Q: What does transition-state theory with Eckart tunneling on PBE0-D3(BJ)//ωB97X-D3(BJ) give for the homogeneous gas-phase protolytic reaction between GeHI3 and HI producing GeI4 and H2 (remark: the same calculation in ωB97M-V missed its lab check on rates)?
A: The log10 k at 100 °C (high-pressure limit, k in cm³ molecule⁻¹ s⁻¹) is -34.8, the log10 k at 200 °C (high-pressure limit, k in cm³ molecule⁻¹ s⁻¹) is -30.3, the log10 k at 300 °C (high-pressure limit, k in cm³ molecule⁻¹ s⁻¹) is -27.3 and the log10 k at 400 °C (high-pressure limit, k in cm³ molecule⁻¹ s⁻¹) is -25.2.

Q: What does transition-state theory with Eckart tunneling on ωB97M-V//ωB97X-D3(BJ) give for the gas-phase oxidative addition Pt(CH3)2 + PH3 → PtH(CH3)2(PH2) (remark: this method missed its lab check on rates; a lower saddle may exist; needs a change of spin, so may be far slower; may be far slower at low pressure; the pair may be trapped as a complex; a path in another spin may be far faster; strong spin-orbit coupling is left out)?
A: The log10 of the HPL rate coefficient (cm³ molecule⁻¹ s⁻¹) on the triplet PES at 100 °C is -27.6, the log10 of the HPL rate coefficient (cm³ molecule⁻¹ s⁻¹) on the triplet PES at 200 °C is -24.3, the log10 of the HPL rate coefficient (cm³ molecule⁻¹ s⁻¹) on the triplet PES at 300 °C is -22.1 and the log10 of the HPL rate coefficient (cm³ molecule⁻¹ s⁻¹) on the triplet PES at 400 °C is -20.5.

Q: What does transition-state theory with Eckart tunneling on PBE0-D3(BJ)//ωB97X-D3(BJ) give for the abstraction reaction H + Nb(N(CH3)2)5 → Nb(CH3NCH2)(N(CH3)2)4 + H2 (gas phase) (remark: not checked against measurements)?
A: The log10 k at 100 °C (high-pressure limit, k in cm³ molecule⁻¹ s⁻¹) is -10.3, the log10 k at 200 °C (high-pressure limit, k in cm³ molecule⁻¹ s⁻¹) is -10.3, the log10 k at 300 °C (high-pressure limit, k in cm³ molecule⁻¹ s⁻¹) is -10.3 and the log10 k at 400 °C (high-pressure limit, k in cm³ molecule⁻¹ s⁻¹) is -10.2.

Task: estimate the transition-state theory with Eckart tunneling on r2SCAN-D4//ωB97X-D3(BJ) result for the O-transfer channel of the gas-phase NiCl2 + N2O reaction leading to NiOCl2 + N2 (remark: the same calculation in ωB97M-V missed its lab check on rates; needs a change of spin, so may be far slower; a path in another spin may be far faster; a far lower saddle may exist).
Answer: log10 of the rate constant in cm³ molecule⁻¹ s⁻¹ (100 °C, quintet path, high-pressure limit) -43.5, log10 of the rate constant in cm³ molecule⁻¹ s⁻¹ (200 °C, quintet path, high-pressure limit) -36.5, log10 of the rate constant in cm³ molecule⁻¹ s⁻¹ (300 °C, quintet path, high-pressure limit) -32.0 and log10 of the rate constant in cm³ molecule⁻¹ s⁻¹ (400 °C, quintet path, high-pressure limit) -28.8

Q: What does transition-state theory with Eckart tunneling on PW6B95-D3(BJ)//ωB97X-D3(BJ) give for the gas-phase oxidative addition Ir(acac)(cod) + N2H4 → Ir(acac)(NH2)2(cod) (acac: acetylacetonate, cod: 1,5-cyclooctadiene) (remark: the same calculation in ωB97M-V missed its lab check on rates; spin-contaminated; may be far slower at low pressure)?
A: The log10 k at 100 °C (high-pressure limit, k in cm³ molecule⁻¹ s⁻¹) is -39.5, the log10 k at 200 °C (high-pressure limit, k in cm³ molecule⁻¹ s⁻¹) is -34.3, the log10 k at 300 °C (high-pressure limit, k in cm³ molecule⁻¹ s⁻¹) is -30.8 and the log10 k at 400 °C (high-pressure limit, k in cm³ molecule⁻¹ s⁻¹) is -28.4.

Q: What does transition-state theory with Eckart tunneling on ωB97M-V//ωB97X-D3(BJ) give for the homogeneous gas-phase protolytic reaction between Ti(CH3O)F3 and CH3OH producing Ti(CH3O)2F2 and HF (remark: this method missed its lab check on rates)?
A: The log10 k at 100 °C (high-pressure limit, k in cm³ molecule⁻¹ s⁻¹) is -17.4, the log10 k at 200 °C (high-pressure limit, k in cm³ molecule⁻¹ s⁻¹) is -16.7, the log10 k at 300 °C (high-pressure limit, k in cm³ molecule⁻¹ s⁻¹) is -16.2 and the log10 k at 400 °C (high-pressure limit, k in cm³ molecule⁻¹ s⁻¹) is -15.9.

Q: What does transition-state theory with Eckart tunneling on ωB97M-V//ωB97X-D3(BJ) give for the gas-phase reaction Ti(CH3CH(CH3)O)4 + Si2H6 → TiH(CH3CH(CH3)O)3 + CH3CH(CH3)OSiH2SiH3 (remark: not checked against measurements)?
A: The log10 k at 100 °C (high-pressure limit, k in cm³ molecule⁻¹ s⁻¹) is -22.7, the log10 k at 200 °C (high-pressure limit, k in cm³ molecule⁻¹ s⁻¹) is -21.3, the log10 k at 300 °C (high-pressure limit, k in cm³ molecule⁻¹ s⁻¹) is -20.3 and the log10 k at 400 °C (high-pressure limit, k in cm³ molecule⁻¹ s⁻¹) is -19.6.

Task: estimate the transition-state theory with Eckart tunneling on r2SCAN-D4//ωB97X-D3(BJ) result for the gas-phase protolysis WH2Cp2 + (CH3)3CNH2 → WH((CH3)3CNH)Cp2 + H2 (remark: the same calculation in ωB97M-V missed its lab check on rates).
Answer: log10 k at 100 °C (high-pressure limit, k in cm³ molecule⁻¹ s⁻¹) -51.9, log10 k at 200 °C (high-pressure limit, k in cm³ molecule⁻¹ s⁻¹) -44.2, log10 k at 300 °C (high-pressure limit, k in cm³ molecule⁻¹ s⁻¹) -39.1 and log10 k at 400 °C (high-pressure limit, k in cm³ molecule⁻¹ s⁻¹) -35.5